When Pb_Cu (site 2 of 3) in Cu₂GaAlO₄ (space group Imm2, No. 44) (1-in-8 replacement) is calculated with HSE06 hybrid DFT, the theoretical gap between the highest occupied and lowest unoccupied levels is 0.000 eV.

We ran r²SCAN+D3(BJ)-ATM on vanadium substituting for tin in NiAs-type SnCu (1-in-16 replacement) and found that its N(E) within ~0.4 eV of EF is 0.368 states/eV per atom, its spin polarisation near the Fermi level is 14.80 %, its cell spin magnetic moment is 3.191 Bohr magnetons and its highest spin moment of any atom is 2.712 Bohr magnetons.

When Heusler Co2MnGa (space group Fm-3m) is calculated with r2SCAN meta-GGA, the N(E) within ~0.4 eV of EF is 0.793 states/eV per atom, the spin polarisation near the Fermi level is 8.60 % and the highest spin moment of any atom is 3.007 Bohr magnetons. Experiment gives it an ordered moment of 3 μB (L21, for Mn).

When a neutral Ge vacancy (site 1 of 5) in SnGe7Se7Te (space group Pmm2) (32-atom cell, from the pure elements) is calculated with r²SCAN+SOC (remark: doubtful: it includes the strain energy of another functional's geometry), the defect formation energy is 0.02 eV.

When RhAg₂F₈ (space group C2/m, No. 12) is calculated with r²SCAN-L, the N(E) within ~0.4 eV of EF is 0.588 states/eV per atom, the spin polarisation near the Fermi level is -38.93 % and the highest spin moment of any atom is 0.897 Bohr magnetons.

When Tl2ReCl6 (space group Fm-3m) is calculated with HSE06 hybrid DFT (remark: not the ground state), the theoretical bandgap energy is 2.67 eV.

We ran HSE06 hybrid DFT on SnHgS₂(112̄0) surface (space group P3̄m1, No. 164) (9.1 Å slab) and found that its valence band maximum below the vacuum level is 5.50 eV.

We ran PET-OMat-S+D3(BJ) (machine-learned potential) on neutral V_Bi in Na₃Sr₂CaSb₂Bi (space group Amm2, No. 38) (36 atoms per supercell, pure elements as reference) and found that its defect formation energy is 2.64 eV.